Simulation summary

Formula, Symmetry, System, Method, Result
BaCO3(001) surface, Pnma, thickness t = 17.7 Å, LDA, conduction band minimum below the vacuum level 0.74 eV
MgFeF4, -, "(100) thin film, ~10 Å slab cut parallel to {110} of the tetragonal parent structure, with Br occupying the outermost F sites", r2SCAN, net magnetic moment μ 0.65 Bohr magnetons per atom
Hf8C5, R-3m, "Ti substituting for Hf (3-fold site), 1 in 16", r2SCAN, mean density of states in a window of roughly ±0.4 eV centred on EF 0.377 states/eV per atom
Ga2NAs, R3m, "(11-20) surface, 5.5 Å film", PBE+D3, theoretical band gap 0.34 eV